Simulation summary

With r²SCAN, we obtain for a Se interstitial (Se_i) in La5RhGa2 in Pbam, No. 55 an excess volume of the cell with one added Se atom over the pristine cell of 25.3 Å^3 and a change in total magnetic moment of the cell on adding one Se atom of 1.39 μ_B.
With r²SCAN, we obtain for a Se interstitial (Se_i) in Hf3ZrN4 in P63/mmc, No. 194 (remark: with one N atom pushed out of its site) an excess volume of the cell with one added Se atom over the pristine cell of 27.2 Å^3.
With r²SCAN, we obtain for a Se interstitial (Se_i) in Ti4AlC3 in P63/mmc, No. 194 an excess volume of the cell with one added Se atom over the pristine cell of 8.4 Å^3 and a change in total magnetic moment of the cell on adding one Se atom of 0.00 μ_B.
Calculations on a Se interstitial (Se_i) in Pd6Ag3Te in P21/m, No. 11 with r²SCAN yield an excess volume of the cell with one added Se atom over the pristine cell of 29.5 Å^3 and a change in total magnetic moment of the cell on adding one Se atom of 0.00 μ_B.
With r²SCAN, we obtain for a Se interstitial (Se_i) in Al3O3N in R-3m, No. 166 an excess volume of the cell with one added Se atom over the pristine cell of 24.8 Å^3 and a change in total magnetic moment of the cell on adding one Se atom of 0.00 μ_B.
With r²SCAN, we obtain for interstitial Se in Co3Pt5 in Cmmm an excess volume of the cell with one added Se atom over the pristine cell of 19.8 Å^3 and a change in total magnetic moment of the cell on adding one Se atom of 0.06 μ_B.
Calculations on a Se interstitial (Se_i) in Zr7N8 in P-1, No. 2 with r²SCAN yield an excess volume of the cell with one added Se atom over the pristine cell of 13.0 Å^3 and a change in total magnetic moment of the cell on adding one Se atom of 0.00 μ_B.